DFT results

Crystal & Case & Method & Remark & Reaction energy E$_{rxn}$, non-interacting separate adsorbates [eV] \\
\hline
the reaction Ru(cymene)(chd)* → Ru(cyclo[CH2CHCHCHCHCH])(cymene)* + H* on Ru(10-11) & chd: 1,3-cyclohexadiene, cymene: p-cymene & optB88-vdW//rev-vdW-DF2 & this method puts whole depositions too far uphill & -3.17 \\
reaction AlCpI2* → AlI2* + (Cp)* on Al-terminated Al3Ta(110) & - & optB88-vdW//rev-vdW-DF2 & this method puts whole depositions too far uphill & 0.27 \\